Computed values

Formula & Space group & Theory & Aggregate shear-wave velocity V$_S$ [km s⁻¹] & Elastic Debye temperature θ$_D$ [K] \\
\hline
Sc$_4$Sb$_2$PS & Cmmm & DFT (r2SCAN) & 3.337 & 392.4 \\
Hf7TiMo2Ir6 & C2 & MACE-MPA-0 (machine-learned potential) & 2.151 & 278.0 \\
Ba$_2$Ag$_4$SnGe$_3$ & Amm2 & DFT (r2SCAN) & 2.109 & 242.4 \\
AgAuCdO4 & P-1 & MACE-MPA-0 (machine-learned potential) & 2.035 & 287.4 \\
Cr$_5$MoGe$_2$ & P$\bar{4}$m2 & SevenNet-l3i5 (machine-learned potential) & 2.899 & 417.7 \\
La$_2$Co$_2$BC$_3$ & P1 & MACE-MPA-0 (machine-learned potential) & 3.111 & 432.0 \\
Fe$_4$TeSe$_3$S$_4$ & Cm & PET-OMat-S (machine-learned potential) & 3.735 & 489.4 \\
Ba4Hg2AsP3 & Cm & MACE-MPA-0 (machine-learned potential) & 1.787 & 187.2 \\
Ta4Ag7PdCu4 & I4mm & MACE-MPA-0 (machine-learned potential) & 1.783 & 236.9 \\
Ca2ScAl2Se6 & C2 & PET-MAD-S 1.6 (machine-learned potential) & 2.894 & 332.1 \\
Sr2MgBiP & Cmc2_1 & DFT (r2SCAN) & 2.290 & 239.9 \\
MgSbAs & Cmc2$_1$ & PET-OMAD-S (machine-learned potential) & 2.170 & 248.1 \\